Computed values

crystal & functional & remark & thermochemical threshold energy at 0 K [eV] \\
\hline
gas-phase dissociative electron attachment e⁻ + InMe(NH2) → InMe + NH2⁻ & r2SCAN-D4//ωB97X-D3(BJ) & not checked against measurements & 1.14 \\
gas-phase ion-pair formation e⁻ + GeMe2(NH2)2 → GeMe(NH2)2⁺ + CH3⁻ + e⁻ & B2GP-PLYP-D3(BJ)//ωB97X-D3(BJ) & not checked against measurements & 9.17 \\
gas-phase dissociative ionization e⁻ + Ru(EtCp) → Ru⁺ + EtCp + 2 e⁻ & CCSD(T)//ωB97X-D3(BJ) & not checked against measurements; a large triples correction; an atom's spin-orbit lowering may be too small & 10.64 \\
the gas-phase dissociative ionization e⁻ + BMe(OEt) → BMe + OEt⁺ (rearranged) + 2 e⁻ & ωB97M-V//ωB97X-D3(BJ) & not checked against measurements & 10.79 \\